DFT results

compound & system & method & remark & ΔG at 25 °C from the lower to the upper of the two points defining the ωB97M-V barrier [kJ/mol] \\
\hline
Si–O bond scission in Si(OH)F$_{2}$-OSiH$_{3}$, a molecular model of SiO$_{2}$, via acidic hydrolysis with H$_{3}$O⁺ in water & no further explicit waters, etchant at 1 mol/L, associative path & B3LYP-D4/C-PCM & this method missed its lab check; with so few waters the barrier may be far off & 99.3 \\
aqueous cleavage of the Si-O bond of Si(C(CH3)3)(CH3)2-OSiH3 (a cluster model of a silylated oxide or low-k film) by HF2⁻ & 3 further explicit waters, etchant at 1 mol/L, direct path with no adduct & B3LYP-D4/C-PCM & this method missed its lab check & 116.7 \\
the aqueous cleavage of the Si-Si bond of SiH(SiH3)2-SiH3 (a cluster model of silicon) by HF & 1 further explicit water, etchant at 1 mol/L, associative path & B3LYP-D4/C-PCM & this method missed its lab check & 184.8 \\
Zr–O bond scission in Zr(OH)$_{3}$-OZr(OH)$_{3}$, a molecular model of ZrO$_{2}$, via acidic hydrolysis with H$_{3}$O⁺ in water & 3 further explicit waters, etchant at 1 mol/L, hydrolysis & B3LYP-D4/C-PCM & this method missed its lab check; the metal has fewer neighbors than in many solids, so may react far more easily than its film; the metal may hold too few waters; ωB97M-V's barriers on metals are below measured ones; forms with a further bridge, which can be much lower, were left out & 47.7 \\
Si-N bond breaking by aqueous N(CH$_{3}$)$_{4}$⁺/OH⁻ etchant in the Si nitride model cluster Si(NHSiH$_{3}$)(NH$_{2}$)$_{2}$-NHSiH$_{3}$ & 3 further explicit waters, etchant at 1 mol/L, its parts already together, associative path & B3LYP-D4/C-PCM & this method missed its lab check; ωB97M-V's Si-N barriers are far below those from measured etch rates & 74.4 \\
aqueous cleavage of the Ti-N bond of Ti(OH)3-NHTi(OH)3 (a cluster model of the oxidised surface of a nitride of Ti) by NH2OH (by its O) & 3 further explicit waters, etchant at 1 mol/L, a path on which the metal first binds the new group & B3LYP-D4/C-PCM & this method missed its lab check; rough, as its top isn't a saddle; the metal has fewer neighbors than in many solids, so may react far more easily than its film; the metal may hold too few waters; ωB97M-V's barriers on metals are below measured ones; forms with a further bridge, which can be much lower, were left out & 16.5 \\
aqueous wet-etch step in which two HF together break the Si-O bond of the SiO$_{2}$ model Si(OSiH$_{3}$)(OH)F-OSiH$_{3}$ & 3 further explicit waters, etchant at 1 mol/L, its parts already together, associative path & B3LYP-D4/C-PCM & this method missed its lab check & 55.9 \\
aqueous cleavage of the Si-O bond of Si-OH at a corner of the cube Si8O12, whose other corners bear H (a cluster model of SiO2) by HF & 3 further explicit waters, etchant at 1 mol/L, associative path & B3LYP-D4/C-PCM & this method missed its lab check & 67.4 \\
the aqueous cleavage of the Ge-H bond of GeH3-H by water (helped by H3PO4) & 3 further explicit waters, etchant at 1 mol/L, direct path with no adduct & B3LYP-D4/C-PCM & this method missed its lab check; ωB97M-V's barriers for Ge and SiGe are far above those from measured etch rates & 155.5 \\
the aqueous cleavage of the Si-O bond of Si(C2H5)(CH3)2-OSiH3 (a cluster model of a silylated oxide or low-k film) by water (helped by H3PO4) & 3 further explicit waters, etchant at 1 mol/L, direct path with no adduct & B3LYP-D4/C-PCM & this method missed its lab check & 107.0 \\
Ta–O bond scission in TaO(OH)$_{2}$-OTaO(OH)$_{2}$, a molecular model of Ta$_{2}$O$_{5}$, via acidic hydrolysis with H$_{3}$O⁺ in water & 2 further explicit waters, etchant at 1 mol/L, hydrolysis & B3LYP-D4/C-PCM & this method missed its lab check; rough, as its top isn't a saddle; the metal has fewer neighbors than in many solids, so may react far more easily than its film; the metal may hold too few waters; ωB97M-V's barriers on metals are below measured ones; forms with a further bridge, which can be much lower, were left out & 43.9 \\
water attack facilitated by NH$_{3}$(aq) on the SiN_x model cluster Si(NH$_{2}$)(OH)$_{2}$-NHSiH$_{3}$ with rupture of the Si–N bond & 3 further explicit waters, etchant at 1 mol/L, associative path & B3LYP-D4/C-PCM & this method missed its lab check; ωB97M-V's Si-N barriers are far below those from measured etch rates & 50.4 \\